Calculated properties

Formula & Symmetry & Functional & Result \\
\hline
NbFeSi & Cmcm, orthorhombic & r²SCAN & niobium electric field gradient (Vzz) -2.34 ×10²¹ V/m²; asymmetry parameter η of the Nb EFG tensor 1; magnitude of the Nb quadrupole coupling constant 18.1 MHz; highest pure quadrupole resonance frequency of niobium 2.76 MHz; iron electric field gradient (Vzz) -2.95 ×10²¹ V/m²; asymmetry parameter η of the Fe EFG tensor 0.06 \\
HfZrTi & P6₃/mmc, hexagonal & r²SCAN & hafnium electric field gradient (Vzz) -4.35 ×10²¹ V/m²; asymmetry parameter η of the Hf EFG tensor 0.00; magnitude of the Hf quadrupole coupling constant 354 MHz; highest pure quadrupole resonance frequency of hafnium 75.9 MHz; zirconium electric field gradient (Vzz) -4.68 ×10²¹ V/m²; asymmetry parameter η of the Zr EFG tensor 0.00 \\
Mg₃Rh₂ZnIn₃ & P6̄2m, hexagonal & r²SCAN & magnesium electric field gradient (Vzz) 1.18 ×10²¹ V/m²; asymmetry parameter η of the Mg EFG tensor 0.83; magnitude of the Mg quadrupole coupling constant 5.68 MHz; highest pure quadrupole resonance frequency of magnesium 1.54 MHz; rhodium electric field gradient (Vzz) 0.71 ×10²¹ V/m²; asymmetry parameter η of the Rh EFG tensor 0.00 \\
Ti₄Zn₂In₅ & P2/m, monoclinic & r²SCAN & zinc electric field gradient (Vzz) -2.05 ×10²¹ V/m²; asymmetry parameter η of the Zn EFG tensor 0.39; magnitude of the Zn quadrupole coupling constant 6.05 MHz; highest pure quadrupole resonance frequency of zinc 1.76 MHz \\